{"compound": "2H-WTe2", "space_group": "P63/mmc", "system": "Te vacancy", "method": "HSE", "(-/0) defect level above the top of the valence band [eV]": 1.02, "(-/0) defect level below the bottom of the conduction band [eV]": 0.23}